{"compound": "YMo6Se8", "space_group": "R-3", "method": "r²SCAN", "imaginary part of the interband dielectric function at 0.5 eV": 8.2, "imaginary part of the interband dielectric function at 0.75 eV": 3.9, "imaginary part of the interband dielectric function at 1 eV": 2.3, "imaginary part of the interband dielectric function at 1.25 eV": 3.2, "imaginary part of the interband dielectric function at 1.5 eV": 5.2, "imaginary part of the interband dielectric function at 2 eV": 12}
{"compound": "NbV2Ir", "space_group": "P42/mmc", "method": "r²SCAN", "imaginary part of the interband dielectric function at 3 eV": 18, "imaginary part of the interband dielectric function at 5 eV": 11}